Simulation summary

Q: What does HSEsol give for the (001) face of tetragonal NbNiGe [No. 139] (t_film = 19.3 Å)?
A: The density of states within about 0.2 eV of the Fermi level is 0.386 states/eV per atom.

Task: estimate the DFT (PBEsol) result for the (10-10) face of hexagonal Hf3IrAl3Si2 [No. 189] (t_film = 17.0 Å).
Answer: density of states within about 0.2 eV of the Fermi level 0.588 states/eV per atom

Q: What does r2SCAN meta-GGA give for the (100) face of rutile-type IrO2 (t_film = 9.0 Å) (remark: doubtful: the cells may differ in a second way, such as a distortion that only some of them made, so their differences needn't come from the stated change)?
A: The density of states within about 0.2 eV of the Fermi level is 0.686 states/eV per atom.

Task: estimate the DFT-LDA result for Nb2MoCo [Fm-3m].
Answer: density of states within about 0.2 eV of the Fermi level 0.989 states/eV per atom, mean Fermi velocity 2.973 10⁵ m/s, spin polarisation near the Fermi level 17.39 % and largest spin moment on one atom 0.738 μB

Q: What does r²SCAN-L give for orthorhombic PdAg5 [No. 65]?
A: The density of states within about 0.2 eV of the Fermi level is 0.260 states/eV per atom.

Task: estimate the r²SCAN+SOC result for MgLaCuGa2 [I-4m2].
Answer: density of states within about 0.2 eV of the Fermi level 0.425 states/eV per atom

Task: estimate the HSE06 hybrid DFT result for tetragonal YCuP [No. 109].
Answer: density of states within about 0.2 eV of the Fermi level 0.339 states/eV per atom

Task: estimate the DFT (PBEsol) result for the (110) face of tetragonal Ta2Ni3 [No. 129] (t_film = 8.9 Å).
Answer: density of states within about 0.2 eV of the Fermi level 0.624 states/eV per atom

Task: estimate the HSEsol result for the (100) face of tetragonal BaIr2As2 [No. 139] (t_film = 8.1 Å).
Answer: density of states within about 0.2 eV of the Fermi level 0.193 states/eV per atom

Q: What does r2SCAN meta-GGA give for the (010) face of monoclinic La3Pt2Ge4 [No. 12] (t_film = 8.7 Å)?
A: The density of states within about 0.2 eV of the Fermi level is 0.722 states/eV per atom.

Task: estimate the HSE06 hybrid DFT result for the (001) surface of Ti8Al [I4/mmm] (5.9 Å film).
Answer: density of states within about 0.2 eV of the Fermi level 0.746 states/eV per atom

Task: estimate the BEEF-vdW result for the (110) face of monoclinic Mo5Ag [No. 12] (t_film = 7.7 Å).
Answer: density of states within about 0.2 eV of the Fermi level 0.876 states/eV per atom

Q: What does r2SCAN meta-GGA give for the (110) face of cubic ScCoPdAl [No. 216] (t_film = 6.5 Å)?
A: The density of states within about 0.2 eV of the Fermi level is 0.541 states/eV per atom, the spin polarisation near the Fermi level is 2.87 % and the largest spin moment on one atom is 1.417 μB.

Q: What does r²SCAN+rVV10 give for the (10-11) face of rhombohedral Co3Cu2 [No. 166] (t_film = 8.5 Å)?
A: The density of states within about 0.2 eV of the Fermi level is 0.624 states/eV per atom, the spin polarisation near the Fermi level is -53.77 % and the largest spin moment on one atom is 2.033 μB.

Task: estimate the DFT (PBEsol) result for tetragonal CaCoSb2 [No. 129].
Answer: density of states within about 0.2 eV of the Fermi level 0.498 states/eV per atom, spin polarisation near the Fermi level 19.05 % and largest spin moment on one atom 0.574 μB

Task: estimate the r²SCAN+D3(BJ) result for the (001) face of orthorhombic IrIn2O6 [No. 58] (t_film = 13.1 Å).
Answer: density of states within about 0.2 eV of the Fermi level 0.514 states/eV per atom